{"compound": "Fe3 V1", "space_group": "Fmmm, no. 69", "method": "PBEsol+DMFT", "largest lasting moment of a d shell in the paramagnet [μB]": 1.144, "largest instantaneous moment of a d shell [μB]": 2.086, "mass enhancement of the quasiparticles": 2.382}
{"compound": "Al3 Ru2(110) slab", "space_group": "I4/mmm, no. 139", "system": "film thickness 4.3 Å", "method": "PBEsol+DMFT", "largest lasting moment of a d shell in the paramagnet [μB]": 0.226, "largest instantaneous moment of a d shell [μB]": 1.441, "mass enhancement of the quasiparticles": 1.278}
{"compound": "Ge2 Mo1 Pt2 Si1", "space_group": "Pmc21, no. 26", "method": "PBEsol+DMFT", "largest lasting moment of a d shell in the paramagnet [μB]": 0.044, "largest instantaneous moment of a d shell [μB]": 1.698, "mass enhancement of the quasiparticles": 1.043}
{"compound": "Ba2 Ca1 O6 Ru1", "space_group": "Fm-3m, no. 225", "system": "Ta-on-Ca substitution, 1 out of 4", "method": "PBEsol+DMFT", "remark": "not the ground state", "largest lasting moment of a d shell in the paramagnet [μB]": 2.104, "largest instantaneous moment of a d shell [μB]": 2.492}